Computed values

Compound & Theory & Shortest Ta–N bond length between adsorbate and surface [Å] & Shortest Ta-Ta bond length at the adsorbate/surface interface [Å] & Shortest N–Ta bond length between adsorbate and surface [Å] & Intramolecular Ta–C bond length of the adsorbed species [Å] & Intramolecular Ta–H bond length of the adsorbed species [Å] & Longest C–C bond in the adsorbed species [Å] \\
\hline
Ta((CH3)3CNH)(NH2) adsorbed on N-terminated ε-TaN(10-11) & rev-vdW-DF2 & 2.24 & 2.76 & 2.19 & 2.65 & 2.26 & 1.54 \\